Task: estimate the r²SCAN on r²SCAN+rVV10 geometries result for a Pca2_1 Hf0.5Zr0.5O2 (111) slab in vacuum (6 cation layers) ([001] polar axis, Hf and Zr on alternating atomic planes, coverage per 45 Å² of 1 OH⁻ (positive face) and 1 H⁺ (negative face)) (remark: not checked against measurements).
Answer: surface energy (mean of both faces, relative to the crystal and free H2O at 0 K) 1.01 J/m², energy relative to the bulk monoclinic (P21/c) phase and free H2O at 0 K 293.5 meV per cation, energy of the crystal that it was cut from relative to the bulk monoclinic (P21/c) phase 54.6 meV per cation and energy change from the bare film (per pair of charges put on the faces, taking up H2O, negative if favorable) -2.443 eV

Task: estimate the r²SCAN on r²SCAN+rVV10 geometries result for the 6-cation-layer rutile (P42/mnm) SnO2(100) slab in vacuum (2×1 supercell, 2 HF adsorbed on each surface per 30 Å² cell) (remark: not checked against measurements).
Answer: surface energy (mean of both faces, relative to the crystal and free HF at 0 K) -0.61 J/m², energy relative to the bulk rutile (P42/mnm) phase and free HF at 0 K -192.5 meV per cation and energy change from the bare film (per HF taken up, negative if favorable) -1.955 eV

Q: What does r²SCAN+rVV10//rev-vdW-DF2 give for Ni2Si (111) in #62 (outer planes as cut: Ni/Ni/Si/Si at depths of 0.0/0.2/0.7/0.9 Å, axes: 5.0 × 3.7 × 7.0 Å) (remark: not checked against measurements)?
A: The surface energy (at mid-range chemical potentials) is 2.45 J/m².

Q: What does optB88-vdW//rev-vdW-DF2 give for WSi2 (102) in #139 (outer planes as cut: Si/W/Si/Si at depths of 0.0/0.4/0.8/1.2 Å, axes: 3.2 × 3.2 × 7.9 Å) (remark: not checked against measurements)?
A: The surface energy is 2.33 J/m².

Q: What does one-shot HSE06 on r²SCAN+rVV10 orbitals and geometries give for a free-standing (-111) film of 5 cation layers cut from monoclinic (P21/c) HfO2 (with 4 H2O taken up on each face per 44 Å² cell) (remark: the same calculation in r2SCAN+rVV10 missed its lab check)?
A: The surface energy (mean of both faces, relative to the crystal and free H2O at 0 K) is -0.30 J/m² and the energy change from the bare film (per H2O taken up, negative if favorable) is -0.974 eV.

Task: estimate the RPBE//rev-vdW-DF2 result for IrSi (011) in #62 (outer planes as cut: Ir2/Ir2/Si2/Si2 at depths of 0.0/0.3/1.1/2.1 Å, axes: 5.6 × 3.3 × 6.3 Å) (remark: not checked against measurements).
Answer: surface energy (at mid-range chemical potentials) 2.46 J/m²

Task: estimate the optB88-vdW//rev-vdW-DF2 result for Ti5Si3 (10-10) in #193 (outer planes as cut: Ti2/Ti2/Ti2Si2/Ti2 at depths of 0.0/0.5/2.2/3.8 Å) (remark: not checked against measurements).
Answer: surface energy (at mid-range chemical potentials) 3.10 J/m²

Q: What does LDA on r²SCAN+rVV10 geometries give for a vacuum-separated ZrO2 (-111) slab containing 5 cation layers and constructed from the monoclinic structure (space group P21/c) (1 × (O → 2 F) per face per cell, cell area 44 Å²) (remark: not checked against measurements)?
A: The surface energy (mean of both faces, relative to the crystal and free HF and H2O at 0 K) is 0.39 J/m², the energy relative to the bulk monoclinic (P21/c) phase and free HF and H2O at 0 K is 108.2 meV per cation, the energy change from the bare film (per O replaced by 2 F, taking up HF and giving off H2O, negative if favorable) is -2.501 eV and the magnitude of the difference between its faces' vacuum levels is 0.00 eV.